Calculated properties

diamond cubic elemental silicon (space group Fd-3m), pair made of a carbon substitutional and a gold substitutional (C<sub>Si</sub>–Au<sub>Si</sub>), charge -1, spin 1, about C3v symmetry, nucleus: Si with 4 Si at 2.36 Å, 7.69 Å from the atom with the most spin, mean of 6 alike / hybrid DFT (HSE06) (remark: the isotropic part lacks core polarization) / ²⁹Si isotropic hyperfine coupling constant -4.02 MHz / ²⁹Si dipolar hyperfine coupling T (A∥ = a<sub>iso</sub> + 2T) -0.90 MHz